First-principles data

HSE06-D3(BJ)//r2SCAN+rVV10 predicts that the reaction O-H* + O-SiMe2Cl* → (O)2SiMe2* + HCl (later ligand exchange; following O-H* + SiMe2Cl2 → O-SiMe2Cl* + HCl; the grafted Si is bonded to one O of the surface) on a-SiO₂ with 4.1 OH/nm² (1.45 nm² supercell) (remark: r2SCAN+rVV10 missed its lab check on barriers; one patch of a glass that a learned potential made) has an activation barrier of 1.37 eV and a reverse barrier (from the adsorbed products) of 1.06 eV.
RPBE//rev-vdW-DF2 gives Al(C2H5)3 adsorbed on Al-terminated γ-TiAl(110) precovered with 6.6 I per nm² (1.37 nm² cell) (remark: the same calculation in rev-vdW-DF2 missed its lab check on clean surfaces; the surface itself rearranges; may include a further rebuilding of the surface) an adsorption energy (negative if bound) of 0.28 eV.
r2SCAN gives HfO₂ (polar orthorhombic, No. 29) doped with Y and W on 12.5% and 6.25% of the cation sites respectively (stress-free, one SQS (Hf₂₆Y₄W₂O₆₄), homogeneous switching, polar layers become spacers and spacers become polar) (remark: not checked against measurements) an energy of the reversed state relative to the start, with the dopants left in place of 4.2 meV per formula unit and a spontaneous polarization (half the charge switched along c) of 46.0 μC/cm².
rev-vdW-DF2 predicts that SiH₃SiH₂ adsorbed on Mo(321) with an F precoverage of 10.8 nm⁻² (supercell area of 1.11 nm²) (remark: an adsorbed state may be short-lived) has a net Bader charge on the adsorbate of -0.25 e, a work function change on adsorption of 0.12 eV and a highest harmonic wavenumber of the adsorbate of 2193 cm-1.
PBEsol on HSE06 geometries predicts that Be on Ga's site next to Ti on Ga's site in beta-Ga2O3 (C2/m) (charge +1, spin 1/2, on the Ga site with 4 O at a mean 1.84 Å and the Ga site with 6 O at a mean 2.00 Å, about Cs symmetry, nucleus: Ga with 4 O at 1.82 to 1.86 Å, 3.24 Å from the atom with the most spin) (remark: the isotropic part lacks core polarization) has an isotropic ⁶⁹Ga hyperfine coupling a of -4.44 MHz and an axial ⁶⁹Ga hyperfine coupling b (A∥ = a + 2b) of 0.44 MHz.
r2SCAN gives the sulfur-hydrogen pair (S_{As}–Hᵢ) in zinc-blende gallium(III) arsenide (total magnetic moment 0 μB for q = +2 and 1 μB for q = +1, metastable configuration at q = +2) (remark: one charge is never the lowest (negative U); the pair isn't bound at some charges; such values missed their lab check) a relaxation energy (charge +2, from the geometry of charge +1) of 0.65 eV, a Huang Rhys factor (charge +2, from the geometry of charge +1) of 23, an effective phonon energy (charge +2, along the +2/+1 configuration coordinate) of 29 meV, a relaxation energy (charge +1, from the geometry of charge +2) of 0.56 eV, a Huang Rhys factor (charge +1, from the geometry of charge +2) of 23 and an effective phonon energy (charge +1, along the +2/+1 configuration coordinate) of 25 meV.
HSE06 on r2SCAN geometries predicts that an In atom (bonded to 5 O at 2.10 to 2.12 Å) in amorphous InGaZnO_x (In/Ga/Zn molar ratio 1/4/1) (quenched sample no. 6, free of defects) (remark: such values missed their lab check, which had only other elements; a learned potential made the glass) has a quadrupole coupling C_Q of ¹¹⁵In of 151 MHz.
r2SCAN on r2SCAN+rVV10 geometries gives a C atom (bonded to 3 H and C, and to Ru of the surface) of intact adsorbed Ru(acac)3 on clean Ru(0001) (adsorbate coverage of 0.63 per nm²) (remark: partly dissociated, with a bond stretched by over 18%) a Bader charge of C (ground state) of -0.08 e, a Bader charge of C (with the core hole, counting its charge) of -1.13 e and an adsorbate's gain of Bader electrons with the core hole (which overstates the charge transfer) of 0.69.
HSE06 on r2SCAN+rVV10 geometries gives polar orthorhombic Hf₀.₅Zr₀.₅O₂ (space group 29) with cation-site Ca at 6.25% and compensating O vacancies on 3.12% of the O sublattice ((001) film, ε_xx = ε_yy = +2%, single SQS cell (Hf₁₅Zr₁₅Ca₂O₆₂), lowest unconstrained switching pathway found, 32 f.u. switched) (remark: not checked against measurements; its saddle is one of uniform reversal) a switching barrier of 25.6 meV per formula unit.
PBEsol on HSE06 geometries gives Si on N's site next to Ti on Si's site in β-Si3N4 (P63/m) (charge +3, spin 1, on the N site with 3 Si at a mean 1.74 Å, about Cs symmetry) a net spin on all the N atoms of 0.17 electrons, a net spin on all the Si atoms of 0.20 electrons and a net spin on all the Ti atoms of 1.63 electrons.
PBE0-D3(BJ)//ωB97X-D3(BJ) predicts that the gas-phase abstraction RhH(PF3)4 + CH3 → Rh(PF3)4 + CH4 (remark: the same calculation in ωB97M-V missed its lab check on transition metals' reaction enthalpies) has a reaction enthalpy at 298 K of -117.5 kJ/mol.
rev-vdW-DF2 predicts that cyclo[CCCHCHCHCH]* + * → cyclo[CCCCHCHCH]* + H* over Rh(100) has a C-H distance in the transition state (breaking bond) of 1.83 Å, a magnitude of the transition state's imaginary frequency (rigid slab) of 282 cm-1, a net Bader charge on the adsorbate in the transition state of -0.46 e and a zero-point correction to the forward barrier of -0.23 eV.
r2SCAN+rVV10 gives the band of the C-C stretch of CH3 bonded to C (mixed with the rock of CH3 bonded to C; skeletal bend at S bonded to C and two Hf; the higher in wavenumber of 2 such; one mode per cell) at the reacting site after the step OH* + EtSH → SEt* + H2O on hydroxyl-terminated monoclinic HfO₂(1̄11) with 2.3 terminal and 2.3 bridged OH per nm² (1.3 nm² surface cell) (remark: not checked against measurements; the product may have lower forms) an infrared intensity (per cell, field normal to the surface) of 0.6 km/mol.
rev-vdW-DF2 on r2SCAN+rVV10 geometries gives a single He atom on free-standing single-layer 1H-MoTe₂ with a monovacancy in the upper Te plane (remark: r2SCAN+rVV10 missed its lab check on the few such cases measured; partly strain, at r2SCAN+rVV10's lattice constant) an energy relative to the free gas (at the transition state for passing through) of 3.90 eV and a barrier to pass through the sheet from its physisorption well on the upper side of 3.93 eV.
LAK on r2SCAN geometries predicts that an O atom (bonded to 2 In and 3 Zn; 2.79 Å from the defect) at an O vacancy with one H 2.4 Å away (charge -1; as H on metal; the missing O was bonded to 1 In and 2 Zn; the metals nearest to the vacant site are Zn at 1.5 Å, Zn at 1.6 Å, In at 2.4 Å, Zn at 2.8 Å and Zn at 2.9 Å) in amorphous InGaZnO_x (In/Ga/Zn molar ratio 5/1/6) (remark: such values missed their lab check; a learned potential made the glass; it may ionize in a larger cell; metals trap two of the electrons, and in HSE06 such forms are almost never as stable as charge +1) has a quadrupole coupling C_Q of ¹⁷O of 3.62 MHz.
RPBE//rev-vdW-DF2 gives the bond-breaking step Ti(CH₂)(CH₃)* → Ti(CH₃)* + CH₂* on C54-TiSi₂(131) (a < b < c) terminated in Si/Ti (remark: the saddle has no imaginary mode on a rigid slab) an activation barrier from the adsorbed reactant of 0.69 eV.
RPBE gives Mg diffusion along the coincidence interface of Mo(001) with TiN(001) (surface cell ratio 8:9, misorientation 45°, ε1 = -0.7% and ε2 = -0.7% in TiN) (remark: the same calculation in r2SCAN missed its lab check; an idealized interface) an activation energy including any defect formation (along [010]) of 2.05 eV, an activation energy including any defect formation (along [-100]) of 2.05 eV, an activation energy in the easiest direction minus the bulk's of -1.81 eV and an activation energy in the easiest direction minus the bulk's, plus the segregation energy of -2.55 eV.
r2SCAN predicts that Au on C's site in C (Fd-3m) (net spin 1 μB at charge +2 and 2 μB at charge +1) (remark: the spin is unsure; such values missed their lab check) has an effective phonon energy (charge +2, along the +2/+1 configuration coordinate) of 29 meV, a relaxation energy (charge +1, from the geometry of charge +2) of 0.15 eV, a Huang Rhys factor (charge +1, from the geometry of charge +2) of 5.0 and an effective phonon energy (charge +1, along the +2/+1 configuration coordinate) of 30 meV.
r2SCAN ΔSCF predicts that the hydrogen-hydrogen pair (Hᵢ–Hᵢ) in hexagonal lanthanum(III) oxide (P3̄m1) (charge 0, atom: O with 4 La at 2.33 to 2.46 Å, 2.4 Å from the defect) (remark: such values missed their lab check) has a core-level O 1s binding-energy shift (relative to the same site in the perfect crystal) of -0.06 eV, a core-level O 1s binding-energy shift (relative to the mean over O's sites in the perfect crystal) of 0.08 eV, an initial-state part of the O 1s shift (relative to the same site in the perfect crystal) of -0.06 eV and a final-state (screening) part of the O 1s shift (relative to the same site in the perfect crystal) of 0.00 eV.
optB86b-vdW on r2SCAN geometries predicts that tantalum diffusion via vacancies in hexagonal zirconium diboride (P6/mmm) (substitutional on the Zr site, paired with V_Zr) (remark: the same calculation in r2SCAN missed its lab check; may not be converged with the cell's size) has an activation energy of diffusion at a fixed vacancy concentration of 6.50 eV.
optB88-vdW//rev-vdW-DF2 gives the reaction Al(N(CH₃)₂)3* → Al(N(CH₃)₂)2* + N(CH₃)₂* on Al-terminated RuAl(100) precovered with 16.1 O per nm² (supercell area of 1.61 nm²) (remark: the same calculation in rev-vdW-DF2 missed its lab check on clean surfaces' barriers; the surface itself rearranges; the layer rearranges into a lower form than its reference; counts from the reactant's rearranged layer; the top may be too high, as its layer is in a higher form than the reactant's; may include a further rebuilding of the surface; only an estimate, as no saddle converged) an activation barrier from the adsorbed reactant of 1.80 eV.
r2SCAN on r2SCAN+rVV10 geometries predicts that the reaction Mg-O + HF → Mg-F + H-O of one molecule with one Mg-O bond in CaMgSi₂O₆ in non-crystalline form (typical site, 1.92 Å Mg–O bond between the attacked Mg (bonded to 4 O) and the leaving O (bonded to 1 Si, 1 Mg and 1 Ca, at 128° and 133° to the bond)) (remark: the same calculation in r2SCAN+rVV10 missed its lab check on reaction energies; a learned potential made the glass; other bonds change too; the search is unsure in glasses with a metal; the molecule falls apart with no barrier; the attacked bond doesn't fully break) has a reaction energy (from the free gas and the empty glass, negative if favourable) of -0.28 eV.
transition-state theory with Eckart tunneling on PW6B95-D3(BJ)//ωB97X-D3(BJ) gives the gas-phase protolysis W((CH3)3CN)2(N(CH3)2)2 + N2H4 → W((CH3)3CN)2(N(CH3)2)(NH2NH) + HN(CH3)2 (remark: the same calculation in ωB97M-V missed its lab check on rates) a log10 of the rate constant in cm³ molecule⁻¹ s⁻¹ (100 °C, high-pressure limit) of -21.4, a log10 of the rate constant in cm³ molecule⁻¹ s⁻¹ (200 °C, high-pressure limit) of -20.2, a log10 of the rate constant in cm³ molecule⁻¹ s⁻¹ (300 °C, high-pressure limit) of -19.4 and a log10 of the rate constant in cm³ molecule⁻¹ s⁻¹ (400 °C, high-pressure limit) of -18.8.
HSE06 gives the hydrogen-hydrogen pair (Hᵢ–Hᵢ) in theta-aluminium oxide (C2/m) (charge +1, spin 1/2, about C1 symmetry, nucleus: O with 3 Al at 1.74 to 1.83 Å, 2.46 Å from the atom with the most spin) (remark: this charge is never the stable one) a principal ¹⁷O hyperfine value (smallest in size) of -24.1 MHz, a principal ¹⁷O hyperfine value (middle in size) of -24.2 MHz, a principal ¹⁷O hyperfine value (largest in size) of -45.4 MHz and a core-polarization part of the isotropic ¹⁷O hyperfine coupling of 5.08 MHz.
HISS predicts that a regular Si-Si bond with added 2 H near the interface of Si4O5N2 on Si(001) (1.0 Å into the Si from interface 1) (remark: one site in one model; one charge is only metastable; its rebonding leaves an atom further out short of a bond; the defect moves or rebonds away from this site; the same calculation in HSE06 missed its lab check) has a transition level above valence band of Si (+1/0) of -0.48 eV.
r2SCAN predicts that an O atom (bonded to 3 Ga at 1.87 to 1.93 Å) (the lower in coupling of 2 such) in amorphous ternary oxide containing gallium and zinc in a mole ratio of 2 to 1 (quenched sample no. 6, free of defects) (remark: such values missed their lab check; a learned potential made the glass) has a quadrupole coupling C_Q of ¹⁷O of 5.93 MHz and a field-gradient asymmetry η of 0.46.
HSE06 predicts that an O vacancy with added H near the interface of orthorhombic HfO2(100) on amorphous SiO2 (0.7 Å into the orthorhombic HfO2 from interface 1) (remark: one site in one model) has a net spin moment (charge state 0) of 1 μB, a length of the H atom's shortest bond, to Hf (charge state 0) of 1.975 Å, an intrinsic atomic orbital (IAO) charge of the H atom (charge state 0) of -0.29 e and a largest Hirshfeld spin of one atom, on Hf (charge state 0) of 0.39 μB.
RPBE predicts that diffusion of the pair of substitutional W and a vacancy on Si sites along the Σ5 (310)[001] symmetric tilt grain boundary in fluorite NiSi2 (remark: not checked against measurements; the defect's lowest form includes an antisite, and might come apart; a lower path may exist) has a migration barrier (along [001]) of 1.97 eV, a migration barrier (along [1-30]) of 2.33 eV, a migration barrier in the easiest direction minus the bulk's of -0.46 eV and a migration barrier in the easiest direction minus the bulk's, plus the segregation energy of -0.93 eV.
LAK on r2SCAN geometries gives an O atom (bonded to 1 Ga and 3 Zn; 2.36 Å from the defect) at an O vacancy holding one H (charge -1; as H on metal; the missing O was bonded to 1 Ga and 2 Zn; nearest metals Zn at 1.5 Å, Ga at 1.6 Å, Zn at 1.9 Å, Ga at 3.2 Å and Zn at 3.2 Å) in amorphous ternary oxide containing gallium and zinc in a mole ratio of 1 to 2 (remark: such values missed their lab check; a learned potential made the glass; metals trap two of the electrons, and in HSE06 such forms are almost never as stable as charge +1) a quadrupole coupling C_Q of ¹⁷O of -3.30 MHz.
HSE06 on r2SCAN geometries predicts that an O atom (bonded to 2 Ga and 2 Zn; 3.38 Å from the defect) at an O vacancy holding two H (charge +2; as one H on metal and a hydroxyl; the missing O was bonded to 2 Ga and 1 Zn; nearest metals Ga at 1.5 Å, Zn at 2.4 Å, Ga at 2.5 Å, Zn at 3.1 Å and Zn at 3.3 Å) in amorphous Ga-Zn oxide (Ga:Zn = 1:1) (remark: such values missed their lab check; a learned potential made the glass; the sign means little, as η is near 1) has a quadrupole coupling C_Q of ¹⁷O of 1.98 MHz.
RPBE//r2SCAN+rVV10 gives the reaction PH3(g) + Cl* → PH2* + HCl(g) (exchange with a surface group; the two bonds swap partners) at a surface Sn atom next to Ge on chlorine-passivated germanium (001) surface with 2×1 periodicity (2.56 nm² supercell) (remark: not checked against measurements) an adsorption energy before reaction (negative if bound) of 0.42 eV, a reaction energy (from the separated reactants to the separated products) of 0.23 eV, a reaction energy (from the separated reactants to the adsorbed products, before desorption) of 0.88 eV and a desorption energy of the gaseous product of -0.65 eV.
r2SCAN+rVV10 predicts that wurtzite ZnO with indium substituted on 12.5% of cation sites and a compensating cation-vacancy concentration of 6.25% of cation sites (fully relaxed, one Zn₃₉In₆O₄₈ SQS, uniform switching through the layered hexagonal (P6_3/mmc) structure) has a volume per cation site (at the transition state) of 23.16 Å³, a c/a ratio (at the transition state) of 1.315 and a computed band gap (at the transition state) of 1.27 eV.